Co2NiPt3 (space group Cmmm) | r2SCAN meta-GGA | magnetisation 0.91 T | spin polarisation at Fermi level -59 %
K2LiNpBr6 (space group P21/c) | r2SCAN+U | magnetisation 0.14 T
LaEuIr2B2N2 (space group P4mm) | r2SCAN meta-GGA | magnetisation 0.70 T | spin polarisation at Fermi level 66 %
ScZrNi (space group Cm) | r2SCAN meta-GGA | magnetisation 0.094 T | spin polarisation at Fermi level 11 %
PuHI (space group P4/nmm) | r2SCAN+rVV10 | magnetisation 1.04 T | spin polarisation at Fermi level 100 %
GdI3·9H2O (space group Pmmn) | r2SCAN+rVV10 | magnetisation 0.21 T
MnZr3S6 (space group Cmc2_1) | r2SCAN meta-GGA | magnetisation 0.20 T | spin polarisation at Fermi level -34 %
La3ZnSi (space group P-1) | r2SCAN meta-GGA | magnetisation 0.069 T | spin polarisation at Fermi level 21 %
HfNbNi2Si4 (space group P4mm) | r2SCAN meta-GGA | magnetisation 0.13 T | spin polarisation at Fermi level 11 %
K3Ce3CdS8 (space group C2/m) | r2SCAN+rVV10 | magnetisation 0.027 T | spin polarisation at Fermi level 100 %
Ba2AmSnO6 (space group Fm-3m) | r2SCAN meta-GGA | magnetisation 0.38 T
Li2RhO3 (space group Fddd) | r2SCAN meta-GGA | magnetisation 0.22 T | spin polarisation at Fermi level -100 %
CrNiPt2 (space group P4/mmm) | r2SCAN meta-GGA | magnetisation 0.83 T | spin polarisation at Fermi level 23 %
VFe4Au (space group F-43m) | r2SCAN meta-GGA | magnetisation 1.12 T | spin polarisation at Fermi level -65 %
V5Cr4Ir (space group P4/mmm) | r2SCAN meta-GGA | magnetisation 0.11 T | spin polarisation at Fermi level -66 %
SrCuPuSe4 (space group P2_1/m) | r2SCAN meta-GGA | magnetisation 0.30 T | spin polarisation at Fermi level 79 %